Calculated properties

* NaAl5Ti2O12 [Pbam], (010) surface, ending in half a plane of NaAl over O: DFT (r2SCAN) surface relaxation Δz of the outer Na atoms (relative to the slab center, outward positive) -0.28 Å, surface relaxation Δz of the outer Al atoms (relative to the slab center, outward positive) -0.99 Å
* (101̄0)-oriented Ba1 F6 Pt1 surface [R3̄m, No. 166], outermost layer F, subsurface 2 F and BaPt: DFT (r2SCAN) surface relaxation Δz of the outer F atoms (relative to the slab center, outward positive) -0.06 Å
* (211)-oriented Gd1 Ni4 P2 surface [P4₂/mnm, No. 136], outermost layer Ni, subsurface NiP: DFT (r2SCAN) surface relaxation Δz of the outer Ni atoms (relative to the slab center, outward positive) -0.27 Å
* (101̄)-oriented La1 Sb6 Y5 surface [C2/m, No. 12], outermost layer La1 Sb6 Y5, subsurface La1 Sb6 Y5: r2SCAN+rVV10 surface relaxation Δz of the outer Sb atoms (relative to the slab center, outward positive) 0.10 Å, surface relaxation Δz of the outer Y atoms (relative to the slab center, outward positive) -0.15 Å, surface relaxation Δz of the outer La atoms (relative to the slab center, outward positive) 0.03 Å
* (110)-oriented Cd1 Hg2 S3 surface [Cmc2₁, No. 36], outermost layer HgCdS₂, subsurface Hg₂S₂: r2SCAN+rVV10 surface relaxation Δz of the outer S atoms (relative to the slab center, outward positive) 0.10 Å, surface relaxation Δz of the outer Cd atoms (relative to the slab center, outward positive) -0.61 Å, surface relaxation Δz of the outer Hg atoms (relative to the slab center, outward positive) -0.20 Å
* diopside (CaMgSi₂O₆), (001) facet, outermost layer half a layer of O, subsurface O: DFT (r2SCAN) surface relaxation Δz of the outer O atoms (relative to the slab center, outward positive) -0.45 Å
* (110)-oriented α-CsCl surface [Pm3̄m, No. 221], outermost layer CsCl, subsurface CsCl: r2SCAN+rVV10 surface relaxation Δz of the outer Cs atoms (relative to the slab center, outward positive) -0.02 Å, surface relaxation Δz of the outer Cl atoms (relative to the slab center, outward positive) -0.03 Å
* (102)-oriented chalcopyrite CuAlS₂ surface [I4̄2d, No. 122], outermost layer CuAlS₂, subsurface CuAlS₂: DFT (r2SCAN) surface relaxation Δz of the outer Cu atoms (relative to the slab center, outward positive) -0.50 Å
* FeAsS [P21/c], (010) surface, ending in AsS over Fe: DFT (r2SCAN) surface relaxation Δz of the outer S atoms (relative to the slab center, outward positive) 0.03 Å, surface relaxation Δz of the outer As atoms (relative to the slab center, outward positive) 0.03 Å
* (111)-oriented B2 CoSi surface, outermost layer half a layer of Co, subsurface Si: DFT (r2SCAN) surface relaxation Δz of the outer Co atoms (relative to the slab center, outward positive) -0.36 Å
* Y2FeCoSi2 [P-4m2], (001) surface, ending in Y over Si: DFT (r2SCAN) surface relaxation Δz of the outer Y atoms (relative to the slab center, outward positive) -0.08 Å
* Sr(BF4)3 [P63/m], (10-11) surface, ending in half a plane of F over F (out of BF), F (out of BF), B (out of BF), F, B (out of BF), half a plane of F and 3 F: DFT (r2SCAN) (remark: The work function lies outside the usual range, so it may be wrong) surface relaxation Δz of the outer F atoms (relative to the slab center, outward positive) -0.52 Å
* (100)-oriented Pt2 Si2 Sm1 surface [P4/nmm, No. 129], outermost layer Pt2 Si2 Sm1, subsurface Pt2 Si2 Sm1: DFT (r2SCAN) surface relaxation Δz of the outer Sm atoms (relative to the slab center, outward positive) -0.11 Å
* Pt2ZnAl [P4/mmm], (101) surface, ending in half a plane of Zn over Pt: DFT (r2SCAN) surface relaxation Δz of the outer Zn atoms (relative to the slab center, outward positive) -0.47 Å
* Rb2B12H12 [Fm-3], (111) surface, ending in 3 H over Rb: DFT (r2SCAN) surface relaxation Δz of the outer H atoms (relative to the slab center, outward positive) 0.01 Å
* (111̄)-oriented Li3 O4 Ta1 surface [P2/c, No. 13], outermost layer Li₂O, subsurface LiO, 2 O, LiTa, 2 O, Ta and LiO: DFT (r2SCAN) surface relaxation Δz of the outer O atoms (relative to the slab center, outward positive) 0.04 Å
* (021)-oriented Lu1 Sn2 surface [Cmcm, No. 63], outermost layer Sn, subsurface Sn and Lu: DFT (r2SCAN) surface relaxation Δz of the outer Sn atoms (relative to the slab center, outward positive) 0.00 Å
* (213̄4)-oriented Mg3 O6 W1 surface [R3̄, No. 148], outermost layer MgO, subsurface MgO₂ and MgW₂O₅: DFT (r2SCAN) surface relaxation Δz of the outer O atoms (relative to the slab center, outward positive) 0.01 Å, surface relaxation Δz of the outer Mg atoms (relative to the slab center, outward positive) -0.14 Å
* (001)-oriented Co2 Ge2 Y1 surface [I4/mmm, No. 139], outermost layer half a layer of Y, subsurface Ge: DFT (r2SCAN) surface relaxation Δz of the outer Y atoms (relative to the slab center, outward positive) -0.44 Å
* Y3GaO [Cmcm], (001) surface, ending in half a plane of O over Y: DFT (r2SCAN) surface relaxation Δz of the outer O atoms (relative to the slab center, outward positive) -0.28 Å
* (101)-oriented Al2 Bi1 Sb1 surface [I4̄2d, No. 122], outermost layer half a layer of Al, subsurface Bi: r2SCAN+rVV10 surface relaxation Δz of the outer Al atoms (relative to the slab center, outward positive) -2.00 Å
* (101)-oriented P1 Pt5 Sn1 surface [P4/mmm, No. 123], outermost layer half a layer of Pt, subsurface Pt and Pt: DFT (r2SCAN) surface relaxation Δz of the outer Pt atoms (relative to the slab center, outward positive) -0.47 Å
* LaMg2Ni [Cmcm], (010) surface, ending in La over 2 Mg: DFT (r2SCAN) surface relaxation Δz of the outer La atoms (relative to the slab center, outward positive) -0.03 Å
* (001)-oriented K2 Mo1 O3 S1 surface [C2/m, No. 12], outermost layer S, subsurface O: DFT (r2SCAN) surface relaxation Δz of the outer S atoms (relative to the slab center, outward positive) 0.03 Å
* (001)-oriented trirutile-type NiSb₂O₆ surface, outermost layer half a layer of NiO₂, subsurface SbO₂: r2SCAN+U surface relaxation Δz of the outer Ni atoms (relative to the slab center, outward positive) 0.07 Å, surface relaxation Δz of the outer O atoms (relative to the slab center, outward positive) 0.11 Å
* Pd5Te [C2/m], (010) surface, ending in Pd5Te over Pd5Te: DFT (r2SCAN) surface relaxation Δz of the outer Te atoms (relative to the slab center, outward positive) 0.13 Å
* (001)-oriented alpha-Ca(BH₄)₂ surface [Fddd, No. 70], outermost layer 2 H, subsurface BH₂: DFT (r2SCAN) surface relaxation Δz of the outer H atoms (relative to the slab center, outward positive) 0.06 Å
* (111)-oriented Cu2 Mo1 O4 surface [Fddd, No. 70], outermost layer half a layer of Cu, subsurface CuO₃: DFT (r2SCAN) surface relaxation Δz of the outer Cu atoms (relative to the slab center, outward positive) -1.44 Å
* (001)-oriented Fe3 Ga4 surface [C2/m, No. 12], outermost layer 2 Ga, subsurface Fe: DFT (r2SCAN) surface relaxation Δz of the outer Ga atoms (relative to the slab center, outward positive) -0.04 Å
* (100)-oriented Ge1 O3 Sn1 surface [P2₁/c, No. 14], outermost layer O, subsurface Ge: r2SCAN+rVV10 surface relaxation Δz of the outer O atoms (relative to the slab center, outward positive) -0.01 Å
* (100)-oriented Mg2 Si1 surface [Pnma, No. 62], outermost layer Mg, subsurface Mg and 2 Si: DFT (r2SCAN) surface relaxation Δz of the outer Mg atoms (relative to the slab center, outward positive) -0.49 Å
* La2RhAl4Ge2 [I4/mmm], (103) surface, ending in La over Al: DFT (r2SCAN) surface relaxation Δz of the outer La atoms (relative to the slab center, outward positive) -0.17 Å